Calculated properties

formula & system & method & remark & Si 2p3/2 core-level shift (CLS) from the line of Si with bonds to 3 Cl and to Si in gas-phase Si₂Cl₆ [eV] \\
\hline
bare (-111) surface of monoclinic ZrO₂ & Si atom (in Cl3Si; bonded to 3 Cl, and to Zr of the surface) of the adsorbed product of the step SiCl3* → SiCl2* + Cl* (earlier: Si2Cl6 dissociates at its bond to SiCl3; SiCl3 = trichlorosilyl), coverage 0.75 per nm² & PBEsol ΔSCF on r2SCAN+rVV10 geometries & not checked against measurements; the product may have lower forms & -2.66 \\